First-principles data

compound & space group & system & method & remark & result \\
\hline
β-Si$_3$N$_4$ & - & P substitutional on N, charge -1, spin 1/2, on the N site with 3 Si at a mean 1.74 Å, about C1 symmetry, nucleus: N with 3 Si at 1.70 to 1.76 Å, 1.76 Å from the atom with the most spin & r²SCAN on HSE06 geometries & this charge is never the stable one; in a test radical the isotropic part was over 25% off the all-electron value & isotropic ¹⁴N hyperfine coupling a 49.5 MHz; axial ¹⁴N hyperfine coupling b (A∥ = a + 2b) 1.61 MHz \\
Si2N2O & Cmc21 & Fe on Si's site, charge +1, spin 3/2, about C1 symmetry, nucleus: N with 2 Si at 1.75 to 1.76 Å and 1 Fe at 1.79 Å, 1.79 Å from the atom with the most spin & hybrid DFT (HSE06) & the ground state is unsure & isotropic ¹⁴N hyperfine coupling a 4.37 MHz; axial ¹⁴N hyperfine coupling b (A∥ = a + 2b) -4.70 MHz; quadrupole coupling eQVzz/h of ¹⁴N 2.46 MHz; field-gradient asymmetry η 0.72; net spin on the atom (in its Voronoi cell) -0.024 electrons; net s spin on the atom (in its PAW sphere) 0.003 electrons \\
wurtzite AlN & - & interstitial H atom paired with a N monovacancy, charge -1, spin 1/2, about C1 symmetry, nucleus: N with 4 Al at 1.87 to 1.90 Å, 1.9 Å from the atom with the most spin & hybrid DFT (HSE06) & - & isotropic ¹⁴N hyperfine coupling a 25.8 MHz; axial ¹⁴N hyperfine coupling b (A∥ = a + 2b) 2.53 MHz; quadrupole coupling eQVzz/h of ¹⁴N -0.14 MHz; field-gradient asymmetry η 0.64; net spin on the atom (in its Voronoi cell) 0.058 electrons; net s spin on the atom (in its PAW sphere) 0.009 electrons \\
alpha-GaN & - & Sb substitutional on Ga, charge +1, spin 1/2, about C3v symmetry, nucleus: N with 3 Ga at 1.97 Å and 1 Sb at 2.07 Å, 3.44 Å from the atom with the most spin, mean of 3 alike & DD-PBE0 on HSE06 geometries & - & isotropic ¹⁴N hyperfine coupling a 65.4 MHz; axial ¹⁴N hyperfine coupling b (A∥ = a + 2b) 7.07 MHz; quadrupole coupling eQVzz/h of ¹⁴N 1.00 MHz; net spin on the atom (in its Voronoi cell) 0.141 electrons \\
c-BN & - & O substitutional on N, charge 0, spin 1/2, about Td symmetry, nucleus: N with 4 B at 1.56 to 1.57 Å, 4.6 Å from the atom with the most spin, mean of 8 alike & DD-PBE0 on HSE06 geometries & this charge is never the stable one; may not be the lowest state of this charge; not fully relaxed; the cell is far too small for this state & isotropic ¹⁴N hyperfine coupling a 8.67 MHz; axial ¹⁴N hyperfine coupling b (A∥ = a + 2b) 0.01 MHz; quadrupole coupling eQVzz/h of ¹⁴N 0.02 MHz; net spin on the atom (in its Voronoi cell) 0.003 electrons \\